Ta5W2 (C2/m), under biaxial strain of -1% in the (001) plane / hybrid DFT (HSE06) / calculated band gap: 0.00 eV